Simulation summary

| Formula | System | Functional | Remark | Result |
|---|---|---|---|---|
| free-standing (010) slab of polar orthorhombic (Pca21) ZrO2 with 6 cation layers | polar axis [001], HCl-covered surfaces (2 HCl/27 Å² each) | HSE06 on r²SCAN+rVV10 geometries | not checked against measurements; sensitive to the arrangement of H; the k-mesh can miss a band edge | ionisation energy (mean of both faces) 8.68 eV; electron affinity (mean of both faces) 3.99 eV; calculated band gap (counting any surface states) 4.68 eV |
| free-standing (100) slab of polar orthorhombic (Pca21) Hf0.5Zr0.5O2 with 2 cation layers | polarization along c, alternating Hf and Zr planes, 2 O per 26 Å² cell on each surface replaced by 2 F each | HSE06 on r²SCAN+rVV10 geometries | this method missed its lab check; the k-mesh can miss a band edge | ionisation energy (from the bulk band edge, polarization's positive face) 10.55 eV; ionisation energy (from the bulk band edge, polarization's negative face) 10.49 eV |
| c-CeO2(111) (fluorite, Fm-3m, free-standing slab, 2 cation layers) | nothing adsorbed on either face | one-shot HSE06 on r²SCAN+rVV10 orbitals and geometries | this method missed its lab check; the k-mesh can miss a band edge | ionisation energy (from the bulk band edge, mean of both faces) 7.21 eV |
| free-standing (001) slab of polar orthorhombic (Pca21) HfO2 with 6 cation layers | polar axis along c, uptake of 1 HCl per face per 26 Å² cell, face polarity as cut | r²SCAN+rVV10 | not checked against measurements; the film left that phase as it relaxed, and what it became depends on the search; sensitive to the arrangement of H; the k-mesh can miss a band edge | ionisation energy (polarization's positive face) 7.94 eV; ionisation energy (polarization's negative face) 7.37 eV; electron affinity (polarization's positive face) 3.72 eV; electron affinity (polarization's negative face) 3.15 eV; calculated band gap (counting any surface states) 4.22 eV |
| free-standing (0001)-cut membrane of corundum-structured Al2O3 (R-3c) comprising 8 cationic layers | reference cell for hkl: 4.8 × 4.8 × 13.0 Å, adsorbate loading per face: 1 HF per 20 Å² | r²SCAN+rVV10 | the same calculation in HSE06 missed its lab check; sensitive to the arrangement of H; the k-mesh can miss a band edge | ionisation energy (from the bulk band edge, mean of both faces) 9.75 eV |